[GGA-PBEsol] Mg3CdHgSSe4 (Pm): mean interatomic distance between cadmium and its 4 nearest neighbouring atoms = 2.611 angstrom, mean interatomic distance between magnesium and its 4 nearest neighbouring atoms = 2.549 angstrom
[HSE06@PBE] trigonal AuIrRb4C4 (P-3m1) (remark: doubtful: the k-mesh, or the interpolation on it, may be too coarse): theoretical bandgap energy = 1.2 eV
[GGA-PBEsol] Sn2GeSi5 (Cmm2), Ga substituting for Si (site 3 of 3), 1 in 20: ΔE_sub = 0.1 eV
[HSE] 3C-silicon carbide(110) surface (F-43m), 9.2 Å slab, dangling bonds saturated with H: theoretical minimum vertical band gap = 2.979 eV [experimental value: bulk SiC (3C, F-43m): smallest direct gap = 6.0 eV (298 K)]